Calculated properties

Crystal & Case & Functional & Remark & Wave number (harmonic) [1/cm] \\
\hline
alpha-cristobalite SiO$_2$ (101) surface carrying 4.9 × 10¹⁴ single silanols/cm² & band of the scissor of SiH2 bonded to N and O (one mode per cell) at the reacting site after the step O-SiMe3* + SiH2(NEt2)2 → O-SiH2(NEt2)* + SiMe3(NEt2) (earlier: SiMe3(NMe2) binds at O-H and loses NMe2 as HNMe2), 1.6 nm² cell & rev-vdW-DF2 & such values missed their lab check in r2SCAN+rVV10; the product may have lower forms & 928 \\